Crystal  Symmetry  Theory  Result
Ca1 Fe4 Ga8  I4/mmm, No. 139  DFT-r2SCAN  average QTAIM atomic volume of Ca 12.8 Å^3; average QTAIM atomic volume of Fe 13.2 Å^3; average QTAIM atomic volume of Ga 16.2 Å^3
Ag3 Sn1 Y4  I4/mmm, No. 139  DFT-r2SCAN  ρλ figure of merit along the worst transport axis 23.6 ×10⁻¹⁶ Ω m²
C₁₅H₁₇NO₂  P1̄, No. 2  r²SCAN+rVV10  electron effective mass 13.00 m0
YCo6Ge6  Immm  DFT-r2SCAN  average QTAIM atomic volume of Y 13.3 Å^3; average QTAIM atomic volume of Co 11.6 Å^3; average QTAIM atomic volume of Ge 15.1 Å^3